compound, system, functional, remark, Mo–O bond length [angstrom], minimum Mo–Mo bond length [angstrom], max. Mo-Mo bond distance [angstrom], bond length between surface Mo and adsorbate O [angstrom]
O(2×1)/Mo(110) with threefold-hollow adsorption at θ_O = 0.5, "surface Mo atom (bonded to O and 10 Mo, and to O of the adsorbate; 1.1 Å below the adsorbate-free surface's top heavy atom; one of 2 alike) beside reacted SiMe3(OEt) (split into C3H9Si (on O) and C2H5O (on Mo)), coverage = 0.89/nm2", r2SCAN+rVV10, other products may be lower, 2.08, 2.60, 3.23, 2.20